First-principles data

Calculations on SiH3(NMe2) adsorbed on Ru(0001), with a full layer of H in fcc hollows (coverage 0.99 per nm², intact) with vdW-DF2 yield a shortest bond from adsorbate Si to surface Ru of 2.50 Å.